Simulation summary

| Formula | System | Functional | Remark | Energy relative to AbbA BcA stacking [meV per unit cell] | Interlayer spacing between the facing atomic planes [Å] | Electrostatic potential step (vacuum above minus below) [mV] | Interlayer shear mode of rigid layers [cm-1] | Interlayer breathing mode of rigid layers [cm-1] | Electron transfer from the lower layer to the upper [×10¹² cm⁻²] |
|---|---|---|---|---|---|---|---|---|---|
| HfSSe on GaSe with the Se plane at the interface (Se-Hf-S upward), AbbA CaB stacking | stacking order: bottom → top, anions: uppercase, in-plane lattices: strained to match | r2SCAN+rVV10 | not checked against measurements | 10.70 | 3.286 | 88.9 | 11.3 | 25.6 | -0.53 |